DFT results

Task: estimate the RPBE//r2SCAN+rVV10 result for the reaction O-Hf(NEtMe)3* + O3 → O-Hf(NEtMe)2(NMeCHMe-OOOH)* (oxidant's insertion; following O-H* + Hf(NEtMe)4 → O-Hf(NEtMe)3* + HNEtMe; the grafted Hf is bonded to one O and one OH of the surface) on α-cristobalite SiO2(101) with 4.9 single silanols per nm² (1.63 nm² cell) (remark: not checked against measurements; a higher saddle may lie on the way; a spin crossing wasn't calculated; an electron probably moves on adsorption; its electronic state is in doubt; one determinant describes ozone poorly; the surface has already gained unpaired spins).
Answer: Ea,fwd, largest local-minimum-to-saddle rise 0.28 eV